| Formula | Space group | System | Method | Remark | Result | experiment |
|---|---|---|---|---|---|---|
| anti-Ruddlesden-Popper Ca4Sb2O | I4/mmm | -3% biaxial strain in the (001) plane | r2SCAN meta-GGA | - | lowest optical phonon at the zone centre (negative if imaginary) -37.29 cm⁻¹ | - |
| ZnSiO$_3$ | Imm2, orthorhombic | -1.2% strain applied along the [100] axis | SevenNet-l3i5+D3(BJ) (machine-learned potential) | - | energy relative to the unstrained cell 1.508 meV/atom; uniaxial stress, positive in tension -4.583 GPa | - |
| Mo$_3$TaS$_5$Se$_3$ | Pm, monoclinic | - | GFN1-xTB (tight binding) | - | volume 18.1 Å³ per atom | - |
| Pb2ZrNbO6 | R3m | - | revPBE | - | calculated band gap 0.00 eV | - |
| GaBi$_2$ScO$_6$ | R3, rhombohedral | -1.5% strain along [0001], no Poisson relaxation | B3LYP | - | calculated band gap 4.64 eV | - |
| Zn$_2$SSe | Pmn2$_1$, orthorhombic | - | DFT (PBEsol) | without LO-TO splitting | top optical phonon 320 cm⁻¹ | - |
| GaInSe$_2$ | P$\bar{3}$m1, trigonal | biaxially strained by -2.4% in the (0001) plane | PBE+D3(BJ) | - | volume 26.0 Å³ per atom | - |
| cubic perovskite SnPbO$_3$ | - | 6 GPa | DFT (PBEsol) | - | lattice constant a 4.029 Å; density 9.491 g/cm³; mean distance to the nearest neighbour 2.182 Å; shortest distance from Sn to its first shell of neighbours 2.015 Å; longest distance from Sn to its first shell of neighbours 2.015 Å; change in volume -3.336 % | SnPbO3 (phase not stated) at ambient pressure: density = 8.1 g/cm³ |